First-principles data

Compound  Space group  Theory  Bulk elastic modulus [GPa]
Sc<sub>3</sub>CoSb<sub>2</sub>  No. 62  r2SCAN  82